Task: estimate the ωB97M-V//PBE0-D3(BJ) result for the gas-phase reaction Te(OiPr)2 + H2O → Te(OH)(OiPr) + iPrOH (remark: not checked against measurements).
Answer: ΔH_298K for the reaction 12.9 kJ/mol, reaction Gibbs free energy at 298 K and 1 bar 0.0 kJ/mol, reaction Gibbs free energy at 500 K and 1 bar -10 kJ/mol and reaction Gibbs free energy at 700 K and 1 bar -20 kJ/mol

Q: What does DFT (r2SCAN) give for an O atom (bonded to 1 In, 2 Ga and 1 Zn; 2.58 Å from the defect) at an O vacancy holding one H (charge +1; as H on metal; the missing O was bonded to 2 In and 1 Ga; nearest metals Ga at 1.8 Å, In at 2.2 Å, In at 3.0 Å, Ga at 3.7 Å and Ga at 3.7 Å) in amorphous InGaZnO4 (remark: such values missed their lab check; a learned potential made the glass; the sign means little, as η is near 1)?
A: The ¹⁷O C_Q is -3.79 MHz and the quadrupole asymmetry parameter η is 0.93.

Q: What does r2SCAN + one-dimensional multiphonon theory with HSE06 coupling give for substitutional iron on the indium site in bixbyite diindium trioxide (Ia-3, #206) (on the In site with 6 O neighbours at a mean 2.19 Å, net spin 4 μB at charge +1 and 5 μB at charge 0) (remark: the host also self-traps holes; from an extrapolated curve; such values missed their lab check badly, and real capture can be far faster)?
A: The hole capture cross section by direct multiphonon emission at room temperature for the defect in charge state 0 is 2.9e-15 cm².

Q: What does DFT (r2SCAN) give for a Ga atom (bonded to 4 O; 3.75 Å from the defect) at an O vacancy (charge 0; the missing O was bonded to 1 In, 1 Ga and 1 Zn; nearest metals In at 1.9 Å, Zn at 2.0 Å, Ga at 2.0 Å, Zn at 3.2 Å and Zn at 3.3 Å) in amorphous phase of In-Ga-Zn-O with 1:1:4 cation stoichiometry (remark: not checked against measurements; a learned potential made the glass; it may ionize in a larger cell; with the core hole its sign may differ)?
A: The initial-state Ga 1s binding energy relative to the average for gallium in the defect-free film is 0.10 eV and the Ga 1s BE shift (initial state only, same atom, defective minus pristine) is 0.03 eV.

Q: What does scalar-relativistic r2SCAN give for a free pair of neutral carbon and rhenium atoms (lowest electronic state found, the interaction energy over the bare nuclei's repulsion) (remark: not checked against measurements)?
A: The screening function Φ(R = 0.2 Å) is 0.220, the screening function Φ(R = 0.25 Å) is 0.168, the screening function Φ(R = 0.3 Å) is 0.131, the screening function Φ(R = 0.35 Å) is 0.103, the screening function Φ(R = 0.4 Å) is 0.0817 and the screening function Φ(R = 0.45 Å) is 0.0652.

Q: What does r2SCAN+rVV10 give for the etch step HF(g) → F (on 1 Hf) + H (on 1 O) (HF splitting its H-F bond, starting over Hf and O) on amorphous HfO2 with 6.7 OH per nm² (1.19 nm² cell) (remark: not checked against measurements; one patch of a glass that a learned potential made)?
A: The reaction barrier with respect to the adsorbed reactant is 0.17 eV, the transition state energy with respect to the separated reactants is -0.71 eV and the Eb,rev is 0.40 eV.

Q: What does harmonic transition-state theory on optB88-vdW//rev-vdW-DF2 give for the reaction Ir(PF3)* → Ir* + PF3* on Al/Ir-terminated IrAl(110) (remark: the same calculation in rev-vdW-DF2 missed its lab check on barriers; no saddle, as the path falls straight to the products)?
A: The log10 of the forward rate constant in s⁻¹ at 200 °C is 0.4, the log10 of the forward rate constant in s⁻¹ at 300 °C is 2.4, the log10 of the forward rate constant in s⁻¹ at 400 °C is 3.9 and the log10 of the reverse rate constant in s⁻¹ at 300 °C, per site at unit coverages is 3.3.

Q: What does G0W0 from r2SCAN + r2SCAN relaxation energies give for copper at an interstitial site in tetragonal lead(II) titanate (P4mm, #99) (remark: a lower state may be missing; less sure for a partly filled d or f shell; the host's gap is unsure; not converged with the cell's size; not checked against measurements)?
A: The (+3/+2) level relative to the valence band maximum is 0.56 eV and the (+2/+1) level relative to the valence band maximum is 1.98 eV.